DD-r2SCAN predicts that Siᵢ in quartz (SiO₂) (space group P3₂21, #154) (M_tot = 0 μ_B at q = +4, M_tot = 1 μ_B at q = +3, metastable state at q = +4) (remark: one charge is never the lowest (negative U); an unsure charge correction; other motions may carry the capture; the carrier moves to other atoms on the way, and a lower barrier may exist; one vibration describes it poorly; such barriers missed their lab check, and real ones can be far lower) has a Marcus barrier height for electron trapping at the defect with charge +4 of 1.38 eV. HISS predicts that V_O in monoclinic HfO₂ (space group P2₁/c, #14) (O site surrounded by 4 Hf atoms averaging 2.20 Å away, m_tot(q = +1) = 1 μB, m_tot(q = 0) = 0 μB, q = +1 not in its ground-state configuration) (remark: the host also self-traps holes; such barriers missed their lab check, and real ones can be far lower) has a hole capture barrier from Marcus theory (initial charge state 0) of 2.48 eV. HISS predicts that Sc_In in bixbyite In₂O₃ (space group Ia3̄, #206) (In site, CN = 6 (O), d_avg = 2.19 Å, M = 1 μB (q = +1), 0 μB (q = 0)) (remark: from an extrapolated curve; such barriers missed their lab check, and real ones can be far lower) has a Marcus barrier height for electron trapping at the defect with charge +1 of 0.54 eV. DD-r2SCAN predicts that B_Ga in α-GaN (overall spin moment 1 μB when the defect charge is +1, 0 μB when it is 0) (remark: from an extrapolated curve; such barriers missed their lab check, and real ones can be far lower) has a Marcus barrier height for electron trapping at the defect with charge +1 of 0.54 eV, a classical hole trapping barrier from configuration-coordinate potential energy curves, defect charge 0 before capture of 0.34 eV and a hole capture barrier from Marcus theory (initial charge state 0) of 0.18 eV. DD-r2SCAN predicts that Rhᵢ in 4H-SiC (M_tot = 2 μ_B at q = +1, M_tot = 1 μ_B at q = 0, metastable state at q = 0) (remark: the spin is unsure; the carrier changes its orbital on the way; one vibration describes it poorly; other motions may carry the capture; such barriers missed their lab check, and real ones can be far lower) has a hole capture barrier from Marcus theory (initial charge state 0) of 0.06 eV. HSE06 hybrid DFT predicts that Ca_Al in wurtzite AlN (space group P6₃mc, #186) (overall spin moment 1 μB when the defect charge is 0, 0 μB when it is -1) (remark: the carrier changes its orbital on the way; such barriers missed their lab check, and real ones can be far lower) has a hole capture barrier from Marcus theory (initial charge state -1) of 0.03 eV. HSE06 hybrid DFT gives interstitial Au in diamond cubic Si (space group Fd-3m) (net spin 1 μB at charge 0 and 0 μB at charge -1, in a metastable form at charge 0) (remark: one charge is never the lowest (negative U); other motions may carry the capture; the carrier changes its orbital on the way; one vibration describes it poorly; from an extrapolated curve; such barriers missed their lab check, and real ones can be far lower) a hole capture barrier from Marcus theory (initial charge state -1) of 0.00 eV. r2SCAN meta-GGA predicts that Nᵢ in beta-Si₃N₄ (M_tot = 0 μ_B at q = -1, M_tot = 1 μ_B at q = -2, metastable state at q = -1) (remark: one charge is never the lowest (negative U); from an extrapolated curve; such barriers missed their lab check, and real ones can be far lower) has a Marcus barrier height for electron trapping at the defect with charge -1 of 0.07 eV and a hole capture barrier from Marcus theory (initial charge state -2) of 0.07 eV. DD-r2SCAN predicts that Mo_Zr in monoclinic ZrO₂ (overall spin moment 1 μB when the defect charge is +1, 2 μB when it is 0) (remark: the host also self-traps holes; such barriers missed their lab check, and real ones can be far lower) has a hole capture barrier from Marcus theory (initial charge state 0) of 0.81 eV. HSE06 hybrid DFT predicts that C_O in monoclinic Ga₂O₃ (O site, CN = 3 (Ga), d_avg = 1.87 Å, M = 0 μB (q = 0), 1 μB (q = -1)) (remark: other motions may carry the capture; one vibration describes it poorly; the host also self-traps holes; from an extrapolated curve; such barriers missed their lab check, and real ones can be far lower) has a hole capture barrier from Marcus theory (initial charge state -1) of 0.25 eV.